First-principles data

When the reaction Al* + 3 F* + SiH4(g) → Al vacancy + AlHF2(g) + SiH3F(g) at a top Al atom (originally bonded to 6 F) on α-AlF3(01-12) at the hexacoordinated surface site (in-plane supercell area: 1.92 nm2) is calculated with r²SCAN+rVV10 (remark: this method missed its lab check on which materials etch), the overall reaction energy per atom removed is 6.23 eV.